Computed values

We ran r2SCAN on Au9 Zr1 (C2/m) and found that its elastic constant C44 is 32.4 GPa, its elastic constant C55 is 23.0 GPa, its elastic constant C66 is 48.4 GPa, its elastic constant C15 is -2.5 GPa, its elastic constant C25 is 1.0 GPa and its elastic constant C35 is 13.4 GPa. When Al4 Au1 Ge2 La1 (R-3m) is calculated with r2SCAN, the elastic constant C11 is 167 GPa, the elastic constant C12 is 54.5 GPa, the elastic constant C13 is 48.3 GPa, the elastic constant C33 is 160 GPa, the elastic constant C44 is 48.7 GPa and the elastic constant C14 is 13.1 GPa.